Calculations on a single Co adatom on Ta(110) with Ru in a quarter of its top layer with r2SCAN+rVV10 (remark: the added element's arrangement is assumed) yield a distance to the nearest Ta atom (at the easiest hop's saddle) of 2.42 Å, a height above the clean surface's outermost atom (at the easiest hop's saddle) of 1.92 Å, a Bader charge (at the easiest hop's saddle) of -0.36 e and a magnitude of its Hirshfeld spin moment (at the easiest hop's saddle) of 1.88 μB.